1. a-Al₂SiO₅, reaction Al-O + HF → Al-F + H-O of one molecule with one Al-O bond, at one 1.72 Å bond picked for a low transition state, with the attacked Al bonded to 4 O, and the leaving O to 1 Si and 1 Al at an angle of 121° to the bond, in the product: r2SCAN+rVV10 (remark: a learned potential made the glass; other bonds change too; the attacked bond doesn't fully break) net Bader charge of the aluminum atom under attack 2.52 e, q_Bader(leaving O) -1.55 e, Bader charge on the F atom of the molecule -0.90 e, QTAIM charge of the transferred H atom 0.69 e
2. a-Al₂O₃, reaction Al-O + NH3 → Al-NH2 + H-O of one molecule with one Al-O bond, prior to adsorption, one representative bond of length 1.77 Å between the Al to be attacked (bound to 4 O) and the leaving O (bound to 3 Al, at 115° and 118° to the bond): r2SCAN+rVV10 (remark: a learned potential made the glass) net Bader charge of the aluminum atom under attack 2.49 e, q_Bader(leaving O) -1.66 e
3. amorphous Zr2Al2O7, reaction Al-O + HF → Al-F + H-O of one molecule with one Al-O bond, at one 1.75 Å bond picked for a low transition state, with the attacked Al bonded to 4 O, and the leaving O to 2 Al and 1 Zr at angles of 108° and 112° to the bond, before the molecule comes: r2SCAN+rVV10 (remark: a learned potential made the glass) net Bader charge of the aluminum atom under attack 2.48 e, q_Bader(leaving O) -1.62 e
4. a-AlN, reaction Al-N + NH3 → Al-NH2 + H-N of one molecule with one Al-N bond, at one 2.06 Å bond picked for a low transition state, with the attacked Al bonded to 5 N, and the leaving N to 4 Al at angles of 99°, 116° and 137° to the bond, with the molecule beside it, before it reacts: r2SCAN+rVV10 (remark: a learned potential made the glass; other bonds change too) net Bader charge of the aluminum atom under attack 2.43 e, q_Bader(leaving N) -2.31 e, Bader charge on the N atom of the molecule -1.52 e, QTAIM charge of the transferred H atom 0.46 e